| Formula | Space group | System | Functional | Remark | Surface energy γ [J/m2] |
|---|---|---|---|---|---|
| (0 1 0) monoclinic Al2Te3 surface | #9 | 6.3 Å film | r²SCAN | - | 0.3 |
| IrRhPd | P-3m1 | (10-10) surface, 9.4 Å film | r2SCAN+SOC | doubtful: it includes the strain energy of another functional's geometry | 2.4 |
| (1 1 0) tetragonal Ni3CuAl2 surface | #123 | 8.2 Å film | HSE06 | doubtful: it includes the strain energy of another functional's geometry | 1.7 |
| (1 0 0) tetragonal SrAuZn3 surface | #107 | 8.5 Å film | r2SCAN+SOC | - | 0.9 |
| Cs2CuAuCl2Br4 | I4/mmm | (100) surface, 14.9 Å film | r²SCAN | - | 0.1 |
| InAl3P3Sb | R3m | (11-20) surface, 10.1 Å film | r2SCAN+D3(BJ) | doubtful: it includes the strain energy of another functional's geometry | 0.9 |
| Mn2Ge | I4/mmm | (001) surface, 18.4 Å film | PBEsol | - | 1.1 |
| (1 0 1) tetragonal CaNi4Sn2 surface | #140 | 5.4 Å film | HSE06 | doubtful: it includes the strain energy of another functional's geometry | 1.3 |